Relaxed structures from a DFT study of the ligand transfer F* + SOCl2 → Cl* + SOFCl, which hands Cl to a top In atom (originally bonded to 6 F) on InF3(01-12)

They can include metastable forms and reference structures, such as a clean host or a free molecule. Learned potentials proposed many of the starting structures, and made any amorphous part.

A slab (Cl2F72In24OS), relaxed in r2SCAN+rVV10 with the first 24 atoms held:
100
Lattice="11.4597 0 0 5.7299 10.2496 0 0 0 27.5" pbc="T T F"
F 4.925 1.24 6.003
F 10.655 1.24 6.003
F 7.801 6.435 6
F 13.531 6.436 6
F 10.554 8.828 6.565
F 16.284 8.828 6.565
F 7.689 9.105 6.56
F 13.419 9.105 6.56
F 5.389 3.709 6.727
F 11.118 3.709 6.727
F 2.524 3.971 6.723
F 8.254 3.971 6.723
In 0.406 0.037 7.272
In 6.136 0.037 7.272
F 1.966 1.437 7.312
F 7.696 1.437 7.312
In 3.796 2.465 7.317
In 9.526 2.465 7.317
In 6.662 5.218 7.319
In 12.392 5.218 7.319
F 4.825 6.239 7.313
F 10.555 6.239 7.314
In 9 7.645 7.278
In 14.73 7.645 7.277
F 4.736 0.998 8.482
F 10.436 0.968 8.472
F 7.574 6.705 8.469
F 13.294 6.71 8.468
F 9.624 8.366 9.128
F 15.362 8.381 9.118
F 6.767 9.557 9.111
F 12.516 9.589 9.117
F 3.692 3.326 9.209
F 9.48 3.316 9.223
F 6.626 4.301 9.187
F 12.335 4.293 9.184
F 11.539 6.725 10.501
F 5.838 6.758 10.5
F 3.008 0.873 10.578
F 8.801 5.88 10.641
F 14.533 5.904 10.607
F 8.754 0.871 10.681
F 5.942 1.761 10.721
F 11.675 1.75 10.677
In 4.073 2.561 11.123
In 6.933 5.101 11.101
In 12.686 5.106 11.073
In 9.78 7.641 11.094
In 15.525 7.657 11.074
In 6.943 10.233 11.074
In 12.668 10.236 11.096
In 9.837 2.574 11.155
F 13.65 8.447 11.452
F 7.926 8.46 11.49
F 10.87 9.334 11.549
F 5.077 4.307 11.558
F 16.613 9.346 11.588
F 2.295 3.451 11.725
F 8.046 3.451 11.681
F 10.915 4.244 11.724
F 1.454 0.701 13.011
F 12.981 5.935 12.973
F 7.222 5.956 12.992
F 4.438 6.92 12.988
F 10.15 6.881 13.008
F 7.03 0.596 13.087
F 4.239 1.819 13.076
F 10.069 1.857 13.119
F 6.304 3.522 13.705
F 9.215 9.239 13.718
F 14.84 9.274 13.683
F 12.124 3.506 14.273
F 8.993 4.047 14.658
F 3.498 4.171 14.677
F 6.332 8.746 14.7
In 4.455 7.886 14.829
In 4.874 2.609 14.901
In 7.183 5.037 14.859
In 13.113 5.18 14.883
In 10.058 7.713 14.905
In 13.391 10.132 14.934
In 7.78 10.246 14.861
In 10.429 2.547 15.046
F 11.931 8.656 14.972
F 14.243 6.784 15.403
F 11.322 6.132 15.457
F 5.619 6.305 15.486
F 8.461 6.529 15.526
F 6.006 1.011 15.597
F 11.836 1.015 15.57
F 8.736 1.489 15.61
F 3.177 1.587 15.599
F 6.096 3.784 16.183
F 8.975 9.052 16.172
F 14.836 9.138 16.17
F 10.869 3.344 16.827
O 13.303 4.558 16.984
S 13.132 3.273 17.684
Cl 3.613 2.924 18.4
Cl 12.264 3.751 19.466

A slab (Cl2F72In24OS), relaxed in r2SCAN+rVV10 with the first 24 atoms held:
100
Lattice="11.4597 0 0 5.7299 10.2496 0 0 0 27.5" pbc="T T F"
F 4.925 1.24 6.003
F 10.655 1.24 6.003
F 7.801 6.435 6
F 13.531 6.436 6
F 10.554 8.828 6.565
F 16.284 8.828 6.565
F 7.689 9.105 6.56
F 13.419 9.105 6.56
F 5.389 3.709 6.727
F 11.118 3.709 6.727
F 2.524 3.971 6.723
F 8.254 3.971 6.723
In 0.406 0.037 7.272
In 6.136 0.037 7.272
F 1.966 1.437 7.312
F 7.696 1.437 7.312
In 3.796 2.465 7.317
In 9.526 2.465 7.317
In 6.662 5.218 7.319
In 12.392 5.218 7.319
F 4.825 6.239 7.313
F 10.555 6.239 7.314
In 9 7.645 7.278
In 14.73 7.645 7.277
F 4.737 1 8.482
F 10.435 0.968 8.471
F 7.574 6.705 8.469
F 13.293 6.71 8.468
F 9.623 8.366 9.128
F 15.362 8.379 9.118
F 6.767 9.566 9.117
F 12.513 9.586 9.116
F 3.689 3.328 9.207
F 9.483 3.316 9.222
F 6.626 4.301 9.186
F 12.338 4.288 9.18
F 11.538 6.727 10.497
F 5.84 6.759 10.5
F 3.006 0.876 10.578
F 8.801 5.882 10.641
F 14.534 5.905 10.605
F 8.752 0.87 10.674
F 5.941 1.76 10.722
F 11.679 1.751 10.679
In 4.072 2.563 11.12
In 6.934 5.101 11.1
In 12.686 5.107 11.065
In 9.78 7.641 11.094
In 15.527 7.657 11.077
In 6.945 10.235 11.086
In 12.667 10.235 11.094
In 9.838 2.571 11.154
F 13.652 8.446 11.451
F 7.929 8.461 11.496
F 5.074 4.31 11.552
F 10.869 9.333 11.551
F 16.615 9.345 11.591
F 8.045 3.447 11.672
F 2.298 3.46 11.732
F 10.913 4.248 11.711
F 1.46 0.696 13.026
F 12.983 5.947 12.962
F 7.221 5.958 12.99
F 4.445 6.915 12.989
F 10.153 6.882 13.011
F 7.034 0.586 13.085
F 4.232 1.81 13.068
F 10.08 1.839 13.108
F 6.298 3.517 13.689
F 9.211 9.246 13.734
F 14.849 9.259 13.683
F 12.086 3.53 14.249
F 8.988 4.031 14.581
F 3.504 4.15 14.684
F 6.336 8.764 14.736
In 7.191 5.02 14.848
In 4.469 7.88 14.833
In 2.058 0.016 14.893
In 4.887 2.585 14.889
In 13.138 5.163 14.853
In 10.053 7.712 14.906
In 13.397 10.113 14.93
In 10.422 2.543 15.038
F 11.932 8.64 14.964
F 14.264 6.763 15.404
F 11.342 6.141 15.484
F 5.639 6.299 15.48
F 8.486 6.491 15.537
F 6.021 0.992 15.594
F 11.843 1.049 15.576
F 8.735 1.475 15.591
F 3.235 1.557 15.638
F 6.1 3.769 16.17
F 8.968 9.028 16.185
F 14.834 9.12 16.172
F 10.658 3.372 16.842
O 13.147 4.512 16.948
S 12.124 4.862 17.958
Cl 13.017 6.464 18.964
Cl 12.349 3.432 19.392

A slab (Cl2F72In24OS), relaxed in r2SCAN+rVV10 with the first 24 atoms held:
100
Lattice="11.4597 0 0 5.7299 10.2496 0 0 0 27.5" pbc="T T F"
F 4.925 1.24 6.003
F 10.655 1.24 6.003
F 7.801 6.435 6
F 13.531 6.436 6
F 10.554 8.828 6.565
F 16.284 8.828 6.565
F 7.689 9.105 6.56
F 13.419 9.105 6.56
F 5.389 3.709 6.727
F 11.118 3.709 6.727
F 2.524 3.971 6.723
F 8.254 3.971 6.723
In 0.406 0.037 7.272
In 6.136 0.037 7.272
F 1.966 1.437 7.312
F 7.696 1.437 7.312
In 3.796 2.465 7.317
In 9.526 2.465 7.317
In 6.662 5.218 7.319
In 12.392 5.218 7.319
F 4.825 6.239 7.313
F 10.555 6.239 7.314
In 9 7.645 7.278
In 14.73 7.645 7.277
F 4.729 0.992 8.482
F 10.465 1.002 8.486
F 7.549 6.726 8.462
F 13.291 6.714 8.462
F 9.638 8.379 9.116
F 15.345 8.351 9.143
F 6.777 9.6 9.128
F 12.492 9.563 9.12
F 3.716 3.329 9.205
F 9.45 3.347 9.193
F 6.616 4.295 9.179
F 12.351 4.311 9.193
F 5.832 6.764 10.54
F 11.587 6.774 10.522
F 3.018 0.867 10.646
F 8.725 0.876 10.582
F 8.802 5.903 10.582
F 14.513 5.92 10.645
F 5.949 1.757 10.709
F 11.7 1.761 10.73
In 4.095 2.571 11.119
In 9.824 2.556 11.09
In 6.953 5.107 11.073
In 12.667 5.106 11.109
In 9.795 7.645 11.071
In 15.519 7.655 11.126
In 6.949 10.229 11.12
In 12.665 10.23 11.087
F 7.93 8.441 11.459
F 5.105 4.31 11.58
F 10.819 4.301 11.574
F 13.671 8.486 11.551
F 10.87 9.34 11.592
F 16.591 9.367 11.561
F 2.32 3.458 11.689
F 8.049 3.453 11.664
F 7.135 0.666 13.048
F 9.974 1.834 13.047
F 7.292 5.902 12.975
F 12.987 5.904 13.025
F 10.161 6.846 12.968
F 1.361 0.555 13.124
F 4.24 1.837 13.083
F 4.395 6.945 13.064
F 6.329 3.451 13.716
F 12.061 3.487 13.721
F 9.082 9.169 13.735
F 14.997 9.29 13.803
F 11.916 8.769 14.746
F 9.091 4.001 14.821
In 7.24 4.964 14.823
In 10.108 7.72 14.842
In 4.881 2.562 14.927
In 10.604 2.564 14.887
F 3.327 3.956 14.901
In 12.951 4.976 14.885
In 13.46 10.195 14.893
In 15.789 7.752 15.002
In 7.744 10.153 15.003
F 6.196 8.739 15.111
F 5.629 6.174 15.359
F 11.371 6.237 15.483
F 8.487 6.495 15.463
F 14.22 6.464 15.537
F 6.159 1.08 15.635
F 11.91 1.13 15.601
F 9.031 1.417 15.618
F 3.331 1.371 15.662
F 6.119 3.761 16.182
F 11.795 3.769 16.189
F 9.063 8.934 16.215
F 14.506 8.968 16.22
S 6.99 7.793 17.934
Cl 4.879 7.487 18.009
Cl 6.931 9.893 18.146
O 7.541 7.248 19.141

A slab (Cl2F72In24OS), relaxed in r2SCAN+rVV10 with the first 24 atoms held:
100
Lattice="11.4597 0 0 5.7299 10.2496 0 0 0 27.5" pbc="T T F"
F 4.925 1.24 6.003
F 10.655 1.24 6.003
F 7.801 6.435 6
F 13.531 6.436 6
F 10.554 8.828 6.565
F 16.284 8.828 6.565
F 7.689 9.105 6.56
F 13.419 9.105 6.56
F 5.389 3.709 6.727
F 11.118 3.709 6.727
F 2.524 3.971 6.723
F 8.254 3.971 6.723
In 0.406 0.037 7.272
In 6.136 0.037 7.272
F 1.966 1.437 7.312
F 7.696 1.437 7.312
In 3.796 2.465 7.317
In 9.526 2.465 7.317
In 6.662 5.218 7.319
In 12.392 5.218 7.319
F 4.825 6.239 7.313
F 10.555 6.239 7.314
In 9 7.645 7.278
In 14.73 7.645 7.277
F 4.724 0.99 8.481
F 10.466 0.999 8.485
F 7.546 6.728 8.462
F 13.289 6.714 8.462
F 15.343 8.346 9.147
F 9.632 8.377 9.121
F 6.781 9.594 9.126
F 12.491 9.563 9.12
F 3.72 3.347 9.195
F 9.461 3.346 9.194
F 6.613 4.301 9.18
F 12.349 4.311 9.193
F 11.591 6.78 10.527
F 3.01 0.883 10.63
F 8.732 0.881 10.582
F 8.807 5.919 10.582
F 14.515 5.929 10.647
F 5.84 6.784 10.563
F 5.959 1.77 10.682
F 11.703 1.77 10.726
In 4.103 2.58 11.1
In 9.829 2.56 11.099
In 6.957 5.115 11.072
In 12.672 5.108 11.104
In 9.804 7.653 11.082
In 15.517 7.665 11.14
In 6.948 10.237 11.111
In 12.665 10.243 11.084
F 7.957 8.478 11.511
F 8.053 3.456 11.648
F 5.11 4.316 11.584
F 10.828 4.302 11.591
F 13.671 8.504 11.564
F 10.864 9.361 11.592
F 16.592 9.382 11.556
F 2.327 3.46 11.683
F 7.149 0.687 13.037
F 4.276 1.818 13.042
F 7.319 5.896 12.965
F 12.965 5.891 13.026
F 10.17 6.88 12.989
F 1.339 0.577 13.124
F 9.974 1.85 13.065
F 4.35 6.971 13.079
F 6.381 3.436 13.7
F 12.087 3.435 13.743
F 15.036 9.321 13.839
F 9.097 9.179 13.853
F 11.971 8.719 14.679
F 3.398 4.036 14.786
In 7.257 4.964 14.82
In 4.889 2.58 14.877
In 10.606 2.556 14.916
F 9.128 4.031 14.864
In 12.977 4.952 14.877
In 10.155 7.701 14.889
In 13.452 10.202 14.881
In 15.77 7.749 15.044
In 7.699 10.195 14.996
F 6.201 8.727 15.114
F 5.603 6.129 15.267
F 8.462 6.537 15.422
F 11.377 6.176 15.497
F 6.092 1.037 15.594
F 3.221 1.521 15.557
F 8.991 1.451 15.624
F 14.192 6.468 15.558
F 11.835 1.069 15.705
F 6.133 3.736 16.163
F 11.848 3.731 16.201
F 14.457 8.99 16.234
Cl 9.167 9.05 16.789
O 4.863 7.534 17.408
F 6.859 6.253 17.928
S 6.174 7.695 17.992
Cl 5.874 7.691 20.031

A slab (Cl2F72In24OS), relaxed in r2SCAN+rVV10 with the first 24 atoms held:
100
Lattice="11.4597 0 0 5.7299 10.2496 0 0 0 27.5" pbc="T T F"
F 4.925 1.24 6.003
F 10.655 1.24 6.003
F 7.801 6.435 6
F 13.531 6.436 6
F 10.554 8.828 6.565
F 16.284 8.828 6.565
F 7.689 9.105 6.56
F 13.419 9.105 6.56
F 5.389 3.709 6.727
F 11.118 3.709 6.727
F 2.524 3.971 6.723
F 8.254 3.971 6.723
In 0.406 0.037 7.272
In 6.136 0.037 7.272
F 1.966 1.437 7.312
F 7.696 1.437 7.312
In 3.796 2.465 7.317
In 9.526 2.465 7.317
In 6.662 5.218 7.319
In 12.392 5.218 7.319
F 4.825 6.239 7.313
F 10.555 6.239 7.314
In 9 7.645 7.278
In 14.73 7.645 7.277
F 4.727 0.991 8.482
F 10.463 0.998 8.484
F 7.549 6.724 8.462
F 13.287 6.718 8.461
F 9.629 8.37 9.126
F 15.347 8.352 9.144
F 6.775 9.591 9.129
F 12.493 9.559 9.116
F 3.721 3.348 9.194
F 9.459 3.347 9.194
F 6.616 4.299 9.18
F 12.349 4.316 9.195
F 11.591 6.782 10.536
F 3.008 0.883 10.611
F 8.733 0.881 10.583
F 8.804 5.92 10.594
F 14.514 5.931 10.639
F 5.845 6.782 10.555
F 5.959 1.769 10.683
F 11.7 1.769 10.717
In 4.099 2.576 11.098
In 9.83 2.561 11.098
In 6.954 5.111 11.074
In 12.673 5.11 11.108
In 9.802 7.654 11.092
In 15.523 7.663 11.131
In 6.948 10.239 11.112
In 12.666 10.241 11.077
F 7.958 8.482 11.523
F 5.107 4.311 11.58
F 10.828 4.303 11.589
F 13.678 8.505 11.556
F 10.866 9.363 11.586
F 16.596 9.378 11.572
F 2.326 3.462 11.684
F 8.055 3.454 11.654
F 7.141 0.679 13.036
F 4.268 1.817 13.04
F 7.3 5.882 12.973
F 12.973 5.897 13.031
F 10.171 6.88 13
F 1.388 0.63 13.101
F 9.982 1.833 13.059
F 4.351 6.937 13.059
F 6.365 3.42 13.703
F 12.075 3.457 13.742
F 9.145 9.199 13.848
F 14.99 9.276 13.856
F 11.959 8.708 14.722
F 3.387 4.035 14.813
In 7.245 4.942 14.826
F 6.21 8.713 14.822
In 10.61 2.543 14.91
In 4.872 2.568 14.883
F 9.112 3.99 14.861
In 12.977 4.965 14.883
In 10.133 7.692 14.906
In 13.429 10.197 14.88
In 4.36 7.728 15.011
In 7.694 10.176 14.969
F 5.589 6.086 15.302
F 8.478 6.484 15.421
F 11.383 6.182 15.519
F 6.078 1.026 15.606
F 8.998 1.417 15.623
F 3.211 1.505 15.558
F 14.212 6.485 15.568
F 11.814 1.031 15.678
F 6.133 3.702 16.171
F 11.854 3.718 16.199
F 14.434 8.995 16.267
Cl 9.05 9.003 16.788
O 5.088 7.82 17.273
F 16.305 10.07 18.127
S 15.863 8.555 18.322
Cl 5.551 8.208 20.002
